Simulation summary

Crystal; Symmetry; System; Theory; Remark; Result
Ga2In3P5; I-4m2; (100) facet, 4.0 Å film; sX-LDA; -; calculated smallest direct gap 1.806 eV
Hf3Zr4CN6; P1; neutral Hf vacancy (site 1 of 3), 28-atom cell, from the pure elements; PET-MAD-S 1.6 (machine-learned potential); -; formation energy 2.43 eV
CoO2Pt; R-3m; Pt-site Ga (Ga(Pt)), 1 in 7; DFT-PBEsol; doubtful; near-Fermi-level density of states (DOS, window half-width ≈ 0.4 eV) 0.266 states/eV per atom
AgIn2Sc3; P4/mmm; -; DFT-PBEsol; -; enthalpy of formation -0.44 eV atom⁻¹